Computed values

At the r2SCAN meta-GGA level, Nb2CAs MAX phase (biaxial ε∥ = +1.2%, (0001) plane) shows a strain normal to the (0001) plane of -0.941 %.